DFT results

Ni3Fe2Sb(PO4)6 (R3)
functional: r2SCAN+U
Sb 5p orbital occupancy per atom: 1.1
EF-referenced center of mass of the occupied Sb 5p partial DOS: -7.57 eV
P 3p orbital occupancy per atom: 1.1
EF-referenced center of mass of the occupied P 3p partial DOS: -5.62 eV
O 2p orbital occupancy per atom: 5.1
EF-referenced center of mass of the occupied O 2p partial DOS: -3.53 eV

Ni10ScSr (#47)
functional: DFT (r2SCAN)
Sc 3d orbital occupancy per atom: 1.8
EF-referenced center of mass of the occupied Sc 3d partial DOS: -2.52 eV
Ni 3d orbital occupancy per atom: 8.9
EF-referenced center of mass of the occupied Ni 3d partial DOS: -1.94 eV

Fe3Ti2Zn (#194)
functional: DFT (r2SCAN)
Ti 3d orbital occupancy per atom: 2.9
EF-referenced center of mass of the occupied Ti 3d partial DOS: -1.72 eV
Fe 3d orbital occupancy per atom: 6.9
EF-referenced center of mass of the occupied Fe 3d partial DOS: -2.31 eV
Zn 3d orbital occupancy per atom: 9.9
EF-referenced center of mass of the occupied Zn 3d partial DOS: -7.38 eV

C7H7NO5U (#2)
functional: r2SCAN+rVV10
U 5f orbital occupancy per atom: 2.6
centroid of the occupied U 5f PDOS (E_VBM = 0): -1.89 eV
C 2p orbital occupancy per atom: 2.7
centroid of the occupied C 2p PDOS (E_VBM = 0): -4.61 eV
O 2p orbital occupancy per atom: 4.6
centroid of the occupied O 2p PDOS (E_VBM = 0): -2.85 eV

CsRb2LaBr6 (P21/c)
functional: r2SCAN+rVV10
Cs 5p orbital occupancy per atom: 6.0
centroid of the occupied Cs 5p PDOS (E_VBM = 0): -6.37 eV
Rb 4p orbital occupancy per atom: 6.0
centroid of the occupied Rb 4p PDOS (E_VBM = 0): -8.95 eV
La 5d orbital occupancy per atom: 1.6
La 4f orbital occupancy per atom: 0.2

RhTiTe4 (C2/m)
functional: r2SCAN+rVV10
Rh 4d orbital occupancy per atom: 8.3
EF-referenced center of mass of the occupied Rh 4d partial DOS: -2.83 eV
Ti 3d orbital occupancy per atom: 2.8
EF-referenced center of mass of the occupied Ti 3d partial DOS: -2.35 eV
Te 5s orbital occupancy per atom: 1.9
EF-referenced center of mass of the occupied Te 5s partial DOS: -11.34 eV

ZrCu2P2 (Cmcm)
functional: DFT (r2SCAN)
Zr 4d orbital occupancy per atom: 3.2
EF-referenced center of mass of the occupied Zr 4d partial DOS: -3.65 eV
Cu 3d orbital occupancy per atom: 9.7
EF-referenced center of mass of the occupied Cu 3d partial DOS: -3.39 eV
P 3p orbital occupancy per atom: 3.7
EF-referenced center of mass of the occupied P 3p partial DOS: -4.60 eV

C14H15NOS (#7)
functional: r2SCAN+rVV10
N 2p orbital occupancy per atom: 4.0
centroid of the occupied N 2p PDOS (E_VBM = 0): -5.68 eV
S 3p orbital occupancy per atom: 4.0
centroid of the occupied S 3p PDOS (E_VBM = 0): -2.10 eV

MoP2Ti (#164)
functional: DFT (r2SCAN)
Ti 3d orbital occupancy per atom: 3.1
EF-referenced center of mass of the occupied Ti 3d partial DOS: -2.18 eV
Mo 4d orbital occupancy per atom: 5.4
EF-referenced center of mass of the occupied Mo 4d partial DOS: -3.12 eV
P 3p orbital occupancy per atom: 3.6
EF-referenced center of mass of the occupied P 3p partial DOS: -4.11 eV

Pd2Pt3Sr (#191)
functional: DFT (r2SCAN)
Pd 4d orbital occupancy per atom: 9.3
EF-referenced center of mass of the occupied Pd 4d partial DOS: -2.70 eV
Pt 5d orbital occupancy per atom: 9.0
EF-referenced center of mass of the occupied Pt 5d partial DOS: -3.06 eV

Fe3Ti (#63)
functional: DFT (r2SCAN)
Ti 3d orbital occupancy per atom: 3.0
EF-referenced center of mass of the occupied Ti 3d partial DOS: -2.08 eV
Fe 3d orbital occupancy per atom: 6.8
EF-referenced center of mass of the occupied Fe 3d partial DOS: -2.27 eV

Y3AgO6 (P-1)
functional: DFT (r2SCAN)
Ag 4d orbital occupancy per atom: 9.1
centroid of the occupied Ag 4d PDOS (E_VBM = 0): -4.12 eV
Y 4d orbital occupancy per atom: 1.2
centroid of the occupied Y 4d PDOS (E_VBM = 0): -2.21 eV
O 2p orbital occupancy per atom: 4.9
centroid of the occupied O 2p PDOS (E_VBM = 0): -1.68 eV